Simulation summary

Q: What does CCSD(T)//ωB97X-D3(BJ) give for TaHF2 → TaHF + F (gas phase) (remark: not checked against measurements; a ground state's spin is unsure)?
A: The bond dissociation energy at 0 K is 6.94 eV.

Q: What does r2SCAN-D4//ωB97X-D3(BJ) give for the dissociation of gaseous Cr(PF3) into Cr and PF3 (remark: not checked against measurements)?
A: The bond dissociation energy at 0 K is 0.21 eV.

Q: What does ωB97M-V//ωB97X-D3(BJ) give for the gas-phase dissociation Co(acac) → Co + acac (acac: acetylacetonato) (remark: not checked against measurements)?
A: The bond dissociation energy at 0 K is 3.90 eV.

Q: What does r2SCAN-D4//ωB97X-D3(BJ) give for the gas-phase dissociation Ir(C5Me5)(cod) → Ir(C5Me5) + cod (cod: 1,5-cyclooctadiene) (remark: not checked against measurements; a ground state's spin is unsure)?
A: The bond dissociation energy at 0 K is 5.12 eV.

Q: What does CCSD(T)//ωB97X-D3(BJ) give for SnI4 → SnI3 + I (gas phase) (remark: not checked against measurements)?
A: The bond dissociation energy at 0 K is 2.24 eV.

Q: What does CCSD(T)//ωB97X-D3(BJ) give for the gas-phase dissociation MoHCl → MoCl + H (remark: not checked against measurements)?
A: The bond dissociation energy at 0 K is 2.45 eV.

Q: What does ωB97M-V//ωB97X-D3(BJ) give for the gas-phase dissociation CuCp2 → CuCp + Cp (remark: not checked against measurements)?
A: The bond dissociation energy at 0 K is 1.88 eV.

Task: estimate the r2SCAN-D4//ωB97X-D3(BJ) result for the gas-phase dissociation AlMe3(PMe3) → AlMe2(PMe3) + CH3 (remark: not checked against measurements).
Answer: bond dissociation energy at 0 K 3.24 eV